Calculated properties

compound	case	functional	remark	result
antipolar orthorhombic (Pbca) Hf0.5Zr0.5O2 doped with 12.5 cat.% Yb, charge-compensated by oxygen vacancies on 3.12% of the O sites	unstressed, disorder represented by a single Hf14Zr14Yb4O62 quasirandom cell	DFT (LDA)	not checked against measurements	ΔE vs. Pca2_1 -0.3 meV per formula unit
amorphous InGaZnO4 with a low mass density of 4.75 g cm⁻³	24 In atoms, pristine, quenched model 3	r2SCAN with semicore states	such values missed their lab check, which had only other elements; a learned potential made the glass	mean absolute C_Q(¹¹⁵In) (all sites) 225 MHz; magnitude of the ¹¹⁵In quadrupole coupling constant C_Q averaged over the 3 atoms with 4 O nearest neighbors 323 MHz; magnitude of the ¹¹⁵In quadrupole coupling constant C_Q averaged over the 17 atoms with 5 O nearest neighbors 213 MHz; magnitude of the ¹¹⁵In quadrupole coupling constant C_Q averaged over the 4 atoms with 6 O nearest neighbors 207 MHz
amorphous oxide with a metal composition of In:Ga:Zn = 2:3:1	H atom (of a hydroxyl; nearest O at 0.986 and 1.77 Å; its O has Ga at 1.93 Å (which has 4 O), In at 2.17 Å (6 O)) at interstitial H (charge -1; as a hydroxyl; nearest metals Ga at 2.4 Å, In at 2.6 Å, Ga at 2.6 Å, In at 3.0 Å and Zn at 3.1 Å)	DFT-r2SCAN	such values missed their lab check, which had only other elements; a learned potential made the glass; metals trap two of the electrons, and in HSE06 such forms are almost never as stable as charge +1	²H quadrupole coupling constant C_Q 0.224 MHz; ηQ 0.13
reaction Ru(cymene)(chd)* + O* → Ru(cyclo[CH2CHCHCHCHCH])(cymene)* + OH* on Ru(10-15)	chd: 1,3-cyclohexadiene, cymene: p-cymene	RPBE//rev-vdW-DF2	this method puts whole depositions too far uphill	energy of reaction with all species adsorbed separately -0.22 eV
the gas-phase ion-pair formation e⁻ + GeMe3(OMe) → GeMe2(OMe)⁺ + CH3⁻ + e⁻	-	B2GP-PLYP-D3(BJ)//ωB97X-D3(BJ)	not checked against measurements	thermodynamic energy threshold E_thr at 0 K 9.68 eV
gaseous ZrCl	name: zirconium monochloride	ωB97X-D3(BJ)	a ground state's spin is unsure	d(Zr–Cl) 2.359 angstrom
an In dangling bond (backed by two P and one O) near the interface of Al2O3 on In-terminated InP(001)	0.4 Å into the InP from interface 2, the lower cation-terminated (001) face of InP against Al2O3, total charge 0, reaction: In• + H2O → In-OH + H	r2SCAN+rVV10 + transition-state theory with a kT/h prefactor	one path at one site in one model; the released atom ends up bonded, not free; the products have a lower arrangement; not checked against measurements	log10 of the backward rate constant in s⁻¹, including ZPE correction, at 125 °C 9.5; log10 of the backward rate constant in s⁻¹, including ZPE correction, at 400 °C 11.1
gaseous Ir(acac)(C4H6)	name: (acetylacetonato)(butadiene)iridium	ωB97M-V without VV10//ωB97X-D3(BJ)	not checked against measurements	mean static electronic polarizability ⟨α⟩ 23.0 Å³
Pca2_1 Hf0.5Zr0.5O2:(Al,Ge) with 6.25% Al and 3.12% Ge on the cation sublattice and 1.56% charge-compensating V_O on the O sublattice	σ = 0, Zr15Hf14Al2GeO63 SQS (one configuration), monodomain, direction 1 = longest axis, direction 3 = +P defined from the fluorite structure	DFT-HSE06	not checked against measurements; the polar phase is strongly distorted	stiffness matrix element C44 74 GPa; stiffness matrix element C55 36 GPa; stiffness matrix element C66 87 GPa
the aqueous cleavage of the Si-N bond of Si(NHSiH3)2(OH)-NHSiH3 (a cluster model of silicon nitride) by HF with H3PO4	3 further explicit waters, etchant at 1 mol/L, its parts already together, associative path	ωB97M-V/SMD//B3LYP-D4	this method missed its lab check; another path, with a much lower barrier, may be taken instead; ωB97M-V's Si-N barriers are far below those from measured etch rates	effective activation Gibbs energy at 25 °C (maximum rise above the lowest preceding minimum, reactants and off-path minima included) 80.9 kJ/mol; log10 of the per-bond transition state theory rate in s⁻¹ at 25 °C with 1 M preformed etchant complex -1.4
Ti(CH3)Cl3* + AlCl2* ⟶ Ti(CH3)Cl2* + AlCl3* step at the Al-terminated γ-TiAl (110) slab	-	RPBE//rev-vdW-DF2	-	activation barrier from reactants adsorbed at infinite separation 0.48 eV
aqueous-phase scission of the silicon–oxygen bond in Si(OH)3-OSiH3 (a molecular model for SiO2) by H3PO4	associative alternative to the lowest reaction path identified, at 1 M etchant with 3 more explicit waters	ωB97M-V/SMD//B3LYP-D4	this method missed its lab check	Gibbs free energy of activation ΔG‡ at 25 °C for the greatest climb from the reactants or any previously reached minimum 87.6 kJ/mol